Computed values

At the HSE06 level, the (110) surface of Heusler ScPd2In [Fm-3m] (9.2 Å film) shows a density of states within about 0.2 eV of the Fermi energy of 0.342 states/eV per atom.
According to r2SCAN+D3(BJ), the (110) surface of Ca3MgIn4 [P4/mmm] (d_slab = 13.1 Å) (remark: doubtful: the cell's symmetry or starting geometry may have kept it from a lower structure) has an E_surf of 0.76 J/m².
According to rVV10, a two-dimensional (2D) nanosheet of ZnPS3 [P-1] (2 ML) has an ionisation energy of 6.40 eV.
At the SevenNet-l3i5 (machine-learned potential) level, Sc3Se [Cmcm] shows an isotropic shear modulus μ (Hill approximation) of 16.48 GPa, a Young's modulus (Voigt–Reuss–Hill average) of 45.56 GPa, an isotropic Poisson ratio (VRH) of 0.382, an aggregate compressional wave velocity V_P of 4.605 km/s, a transverse elastic wave velocity in the polycrystal of 2.011 km/s and an elastic-constant Debye temperature T_D of 242.1 K.
At the v2-sregTM level, AuAgIn [I4mm] shows a density of states within about 0.4 eV of the Fermi energy of 0.326 states/eV per atom.
According to HSE06, SiGeC4N8 [P-43m] (remark: doubtful: the cell and its end members may not have kept one structure) has a mixing enthalpy with respect to Pn-3m SiC2N4 and Pn-3m GeC2N4 of -0.102 meV atom⁻¹.
According to SevenNet-0 (machine-learned potential), As incorporated on the Si sublattice (AsSi) (9-fold site) in Y3Pt2Si3 [Cmcm] (1 out of 18) has a substitutional energy of -0.67 eV.
According to BEEF-vdW, Cl incorporated on the O sublattice (ClO) (next to 1 Mg and 3 Mo) in MgMo2O5 [Cmcm] (1 out of 30) (remark: doubtful: it includes the strain energy of another functional's geometry) has a substitutional energy of 1.83 eV.
According to r2SCAN+D3(BJ), a neutral Sb vacancy (site 4 of 5) in InSb5Te9 [P3m1] (45-atom cell) has a computed widest gap in the density of states around E_F of 0.328 eV and a computed energy gap between occupied and unoccupied states of 0.000 eV.
At the HSE06 level, the (101) surface of Co2CuAl3 [P4/mmm] (8.1 Å film) shows a computed bandgap energy of 0.00 eV.
According to WC, Cu incorporated on the Zn sublattice (CuZn) (site 2 of 4) in Cd4Zn4S3Se5 [P3m1] (1 out of 12) (remark: doubtful) has a net spin magnetic moment per cell of 0.070 μ_B and a maximum site-projected spin moment of 0.021 μ_B.
At the PBEsol+DMFT level, the (10-10) surface of Ca3NiIn3Ge2 [P-62m] (d_slab = 6.3 Å) shows a computed bandgap energy of 0.00 eV.